{"compound": "bond scission in SiHCl* yielding SiCl* + H* on Si-terminated TiSi(210) (axes chosen so that b < c < a)", "method": "rev-vdW-DF2", "remark": "this method missed its lab check", "ETS − EIS, with the adsorbed reactant as initial state [eV]": 0.68}
{"compound": "the reaction Me-amd* → CH3NC(CH3)NCH2* + H* on Al-terminated RuAl(100)", "system": "Me-amd: N,N'-dimethylacetamidinate", "method": "r2SCAN+rVV10//rev-vdW-DF2", "remark": "the same calculation in rev-vdW-DF2 missed its lab check", "ETS − EIS, with the adsorbed reactant as initial state [eV]": 1.66}
{"compound": "elementary step CH* → C* + H* on CoAl(110) (Al/Co-terminated)", "method": "RPBE//rev-vdW-DF2", "ETS − EIS, with the adsorbed reactant as initial state [eV]": 1.14}
{"compound": "elementary step CCHCHCHC* + * → CHCHCHC* + C* on Ru(101̄1)", "method": "r2SCAN+rVV10//rev-vdW-DF2", "remark": "the same calculation in rev-vdW-DF2 missed its lab check", "ETS − EIS, with the adsorbed reactant as initial state [eV]": 1.42}